Calculated properties

crystal & symmetry & case & theory & remark & MLIP energy of adjacent coadsorbed CH₄ fragments (MLIP-relaxed structures) [eV] \\
\hline
W₅RuN₆ & I4/mmm, #139 & (110) face & PET-MAD, on structures that it relaxed and DFT didn't & on the RuW3N2 side of (110), C next to Ru, H to Ru and W & -0.28 \\
Sc₂Y & P6/mmm, #191 & (101̄1) face & PET-MAD, on structures that it relaxed and DFT didn't & on (10−11), next to Sc and Y & -1.33 \\
NiLa₂P & Cmcm, #63 & (010) face & PET-MAD, on structures that it relaxed and DFT didn't & on the La side of (010), C next to La, H to Ni & -0.60 \\
ScLa₇ & Cmmm, #65 & (401) face & PET-MAD, on structures that it relaxed and DFT didn't & on (401), C next to La, H to La and Sc & -0.66 \\